First-principles data

crystal, system, method, remark, C-O distance in the transition state (breaking bond) [Å], magnitude of the transition state's imaginary frequency (rigid slab) [cm-1], net Bader charge on the adsorbate in the transition state [e], zero-point correction to the forward barrier [eV]
CCCH2O* → CH2CC* + O* on Ir(100), -, rev-vdW-DF2, -, 2.16, 364, -1.01, -0.10
elementary step HCHO* → CH2* + O* on PF3-covered Rh(111) with 3.0 preadsorbed PF3 per nm², supercell area of 1.01 nm², rev-vdW-DF2, -, 2.10, 407, -0.66, -0.08
breakup of adsorbed acac into adsorbed CH3CCHC(CH3)O and adsorbed O on the Al-terminated Ni2Al3(10-11) facet, acac: acetylacetonate, rev-vdW-DF2, -, 1.98, 161, -3.95, -0.08
the reaction HCOOH* → HCO* + OH* on Ru(0001) precovered with 2.5 acac per nm², "1.59 nm² cell, acac: acetylacetonate", rev-vdW-DF2, -, 1.95, 274, -0.73, -0.06
"elementary step CH3C(O)CHC(CH2)O* → CH3C(O)CHCCH2* + O* on the Si-precovered (15.3 per nm²) Si-terminated IrSi(011) surface, axes b < a < c", supercell area of 1.57 nm², rev-vdW-DF2, "the barrier may be too high, as the path starts above the reactants' lowest state; the surface itself rearranges; the layer is metastable", 1.67, 125, -2.89, -0.05
dissociation of adsorbed CH3OH to adsorbed CH3 and OH on the Mo(110) surface with CH2CHCHCH2 preadsorbed at a coverage of 1.8 nm⁻², supercell area of 1.12 nm², rev-vdW-DF2, the layer has a lower arrangement that the search missed, 2.10, 407, -0.46, -0.16